AgCoO3 (P-1)
functional: HSE
calculated band-gap energy: 1.09 eV